First-principles data

reduced-density amorphous InGaZnO4 (ρ = 4.75 g cm⁻³), Ga atom (bonded to 4 O; 3.96 Å from the defect) at an O vacancy (charge +2; the missing O was bonded to 2 In and 1 Ga; nearest metals In at 1.9 Å, In at 2.5 Å, Ga at 2.7 Å, Ga at 3.4 Å and In at 3.8 Å) by DFT-r2SCAN (remark: such values missed their lab check; a learned potential made the glass) -> gallium-71 quadrupolar coupling C_Q 13.2 MHz, ηQ 0.70